RuMo₈ (space group I4/mmm, #139), (1 1 0) face, d_slab = 13.2 Å
functional: PET-OMAD-S (machine-learned potential)
surface energy per unit area: 3.05 J/m2